First-principles data

Within r2SCAN, orthorhombic RuMn$_2$Ti$_3$Si$_3$ (Amm2) is found to have a convex hull distance ΔE$_{hull}$ of 30 meV/atom, a DOS at E$_F$ of 0.48 per eV per atom and a bare linear specific-heat coefficient γ$_b$ of 10.08 mJ/(mol K²).